First-principles data

Calculations on ion-pair production in the gas phase (e + MoOBr → MoO⁺ + Br⁻ + e) with CCSD(T)//ωB97X-D3(BJ) (remark: not checked against measurements; some of this molecule's thresholds have a large triples correction; a ground state's spin is unsure) yield a thermochemical threshold energy at 0 K of 8.28 eV.